| compound | space group | system | method | remark | result |
|---|---|---|---|---|---|
| Ag1 O4 Ru1 | C2/c | Co atom occupying a Ru lattice site (CoRu), on 1 of 4 sublattice sites | r²SCAN | doubtful | substitution energy 2.1 eV |
| (110) Br6 Tl2 Zr1 surface | C2/m | 11.9 Å thick film | r²SCAN | doubtful: the cells may differ in a second way, such as a distortion that only some of them made, so their differences needn't come from the stated change | ionization energy 7.0 eV |
| Co1 La1 Mn1 O7 Sr2 | I4mm | neutral vacant O site (VO) (next to 1 Co), 48-atom supercell, referenced to the pure elements | HSE06 | doubtful: it includes the strain energy of another functional's geometry | formation energy 2.9 eV |
| B4 Sc1 | P4/mbm | Nb atom occupying a Sc lattice site (NbSc), on 1 of 8 sublattice sites | r2SCAN+D3(BJ)-ATM | - | density of states within about 0.4 eV of the Fermi level 0.143 states/eV per atom |
| Ti4VBi2 | I4/mcm | (101) surface, 11.4 Å film | PBEsol | - | surface energy 1.6 J/m2 |
| Au2 In2 Sb1 Sn1 | P-4m2 | Pb atom occupying a Sb lattice site (PbSb), on 1 of 4 sublattice sites | LDA | doubtful: it includes the strain energy of another functional's geometry | substitution energy -0.1 eV |
| Nb1 O1 | Pm-3m | - | LAK | - | density of states within about 0.4 eV of the Fermi level 0.349 states/eV per atom |
| (11-20) Hf2 S1 surface | P63/mmc | 8.4 Å thick film | r²SCAN | - | density of states within about 0.2 eV of the Fermi level 0.553 states/eV per atom |
| (110) beta-Co2P2O7 surface | - | 5.0 Å thick film | r²SCAN | - | largest spin moment on one atom 2.611 μB |
| C1 Sc5 Se4 | I4/m | neutral native C interstitial (C_i), calculated in a cell of 30 atoms | r²SCAN | - | largest shift of a host atom 0.676 Å |
| As2 S1 Te2 | R-3m | two-dimensional crystal, 2L | LDA | - | electron affinity 4.1 eV |
| Ag2 In2 S5 Zn1 | Cm | - | r²SCAN | - | volume 23 Å³/atom |
| Cu1 O1 | P42/mmc | Ti atom occupying a Cu lattice site (TiCu), on 1 of 16 sublattice sites | r²SCAN | - | density of states within about 0.4 eV of the Fermi level 0.244 states/eV per atom; spin polarisation near the Fermi level -32.70 %; largest spin moment on one atom 0.568 μB |
| MgZrSb | I4/mmm | (001) surface, 7.4 Å film | r²SCAN | - | mean distance to the nearest neighbour 3.086 Å; distance between the film's outermost nuclei 4.552 Å; shortest distance between two atoms 3.085 Å |
| C1 La3 Sb1 | P63/mmc | Bi atom occupying a Sb lattice site (BiSb), on 1 of 6 sublattice sites | r²SCAN | - | density of states within about 0.4 eV of the Fermi level 0.807 states/eV per atom |
| S4 V3 | C2/m | - | RPA@PBEsol | doubtful: it includes the strain energy of another functional's geometry | formation energy -1.2 eV/atom |
| TiSe2 | P-3c1 | - | r2SCAN+D3(BJ) | doubtful: the result may owe much to the strain of another method's geometry | density of states within about 0.4 eV of the Fermi level 0.281 states/eV per atom |
| (110) Ga1 Mn2 V1 surface | Fm-3m | 8.1 Å thick film | LDA | doubtful | net magnetic moment 0.9 μB/atom |
| TiCoNi2Al4 | P4/mmm | Nb substituting for Ti, 1 in 4 | HSE06 | - | substitution energy 0.4 eV |
| Cu4Sn3Bi | Pmm2 | - | r²SCAN | - | volume 19 Å³/atom |
| Al3 La2 Pd4 Zn1 | C222 | Tl atom occupying an Al lattice site (TlAl) (4-fold site), on 1 of 9 sublattice sites | rev-vdW-DF2 | - | density of states within about 0.4 eV of the Fermi level 0.659 states/eV per atom |
| (11-20) Nb2 Ru3 Ti1 surface | P-3m1 | 6.6 Å thick film | r²SCAN | - | surface energy 2.2 J/m2 |
| Mo3 N1 Pd2 | P4132 | O atom occupying a N lattice site (ON), on 1 of 4 sublattice sites | r2SCAN+D3(BJ) | - | density of states within about 0.4 eV of the Fermi level 0.482 states/eV per atom |
| Ag9 Bi2 Y1 | P-1 | neutral antisite Ag on the Bi sublattice (AgBi), 36-atom supercell, referenced to the pure elements | MACE-MPA-0 (machine-learned potential) | - | formation energy 0.4 eV |